First-principles data

DFT (r2SCAN) predicts that intermetallic LuCu₅ in No. 216 has a density of states within about 0.4 eV of the Fermi energy of 0.470 states/eV per atom.

DFT (r2SCAN) gives the neutral O interstitial (Oᵢ) in niobium molybdenum sulfide (NbMoS₄) in No. 187 (24-atom supercell at +3% equibiaxial strain parallel to (0001), pure elements as reservoirs) (remark: doubtful: it includes the strain energy of another functional's geometry) a formation energy of -0.41 eV.

rev-vdW-DF2 predicts that a (110)-oriented film of intermetallic TiFe (~8 Å thick, outermost Fe replaced by Os) has a density of states within about 0.2 eV of the Fermi energy of 0.826 states/eV per atom.

DFT (PBE) gives the (001) surface of NiCdSb4 in P21/c (9.9 Å film) a work function of 4.13 eV.

DFT (r2SCAN) predicts that a (11-20)-oriented surface of magnesium zinc selenide (MgZnSe₂) in No. 160 (16.6 Å thick) has an E_vac − E_VBM of 6.17 eV.

DFT (r2SCAN) predicts that the (001) surface of SrRuO3 in Pnma (11.2 Å film) has a density of states within about 0.2 eV of the Fermi energy of 0.247 states/eV per atom and a spin polarisation in the vicinity of the Fermi level of -98.77 %.

DFT (r2SCAN) predicts that a neutral O vacancy (VO) (site 2 of 3) in SnSi₃O₈ in No. 71 (calculated in a cell of 36 atoms) has an average outward displacement of the defect's nearest neighbors of -0.177 Å and a maximum host-atom displacement of 0.810 Å.

hybrid DFT (HSE06) predicts that a sheet of monoclinic InSe in C2/m (1 layer) has an E_vac − E_VBM of 5.89 eV.

SevenNet-0 (machine-learned potential) predicts that a (110)-oriented zinc-blende BP surface (4.8 Å thick) has a surface energy γ of 1.43 J/m².

DFT (PBEsol) predicts that a (11-20)-oriented surface of nickeline (NiAs) in No. 194 (7.2 Å thick) has a density of states within about 0.4 eV of the Fermi energy of 0.603 states/eV per atom.

DFT (PBE) predicts that the (110) surface of MnZn in Pm-3m (4.2 Å film) (remark: not the ground state) has a mean distance to the closest neighbouring atom of 2.631 Å, a vertical distance between the film's topmost and bottommost nuclei of 2.696 Å and a separation of the closest pair of atoms of 2.631 Å.

PW91 predicts that TiLi in P4/nmm has a theoretical E_gap of 0.00 eV.

Experiment gives Cu (Fm-3m) a mean surface energy of 1.6 J/m² (just below melting point, approximate). PW91 predicts that the (0001) surface of hcp Cu in P63/mmc (10.5 Å film) (remark: doubtful: it includes the strain energy of another functional's geometry) has a surface energy γ of 1.49 J/m².

Experiment gives bulk Y (α, P63/mmc) a band gap of 0 eV (a metal, no gap). DFT (PBEsol) gives a (11-20)-oriented hcp Y surface in No. 194 (9.0 Å thick) a theoretical E_gap of 0.00 eV.

DFT-LDA predicts that an isolated sheet of WMoS₂Se₂ in No. 8 (2 monolayers) has an E_vac − E_VBM of 5.41 eV.

Experiment gives Cs2KAgF6 (Fm-3m) a = 9.175 Å (cubic). DFT (PBEsol) predicts that Cs2KAgF6 in Fm-3m has an a-axis lattice constant of 9.166 Å.

DFT (PBEsol) gives a (010)-oriented surface of niobium tungsten molybdenum silicide (NbW₂MoSi₈) in No. 65 (4.0 Å thick) a density of states within about 0.2 eV of the Fermi energy of 1.077 states/eV per atom.

PET-OMat-S (machine-learned potential) predicts that SnSi₄C₅ in No. 160 has a B0 of 179 GPa.

HSE06@PBE predicts that a (11-20)-oriented surface of potassium indium sulfide (KInS₂) in No. 166 (5.8 Å thick) has a CBM depth below vacuum of 2.61 eV.

DFT (PBEsol) gives intermetallic Hf₂ZrAl in No. 25 a crystallographic density Dx of 9.722 g/cm^3, a mean distance to the closest neighbouring atom of 3.012 Å, an average distance between Zr and its 12 nearest neighbours of 3.070 Å and an average distance between Al and its 12 nearest neighbours of 3.056 Å.

DFT (PBE) predicts that a (001)-oriented intermetallic GaHg surface in No. 198 (8.6 Å thick) (remark: doubtful) has a density of states within about 0.2 eV of the Fermi energy of 0.276 states/eV per atom.

DFT (PBEsol) predicts that a neutral Ti vacancy (VTi) (site 1 of 3) in hafnium titanium nitride (HfTi₅N₆) in No. 164 (relative to the pure elements, supercell of 48 atoms) has a formation energy of 3.97 eV.

SevenNet-0 (machine-learned potential) gives BaCaZrTiO₆ in No. 216 (remark: doubtful: the cell and its end members may not have kept one structure) a mixing energy relative to Ba₂ZrTiO₆ and Ca₂ZrTiO₆ in the Fm-3m structure of 10.69 meV atom⁻¹.

DFT (PBE) gives intermetallic TaTiAl₈ in No. 10 a cell volume per atom of 16.8 Å^3/atom.